{"compound": "Sr₅Al₉", "space_group": "R-3m", "system": "r2SCAN lattice parameters and atomic positions", "method": "LAK", "ballistic conductance per unit area across the (0001) plane [×10¹⁵ S/m²]": 0.121, "ballistic conductance per unit area across the (10-10) plane [×10¹⁵ S/m²]": 0.334, "ballistic conductance per unit area across the (11-20) plane [×10¹⁵ S/m²]": 0.339, "ballistic conductance per unit area across the (10-11) plane [×10¹⁵ S/m²]": 0.332}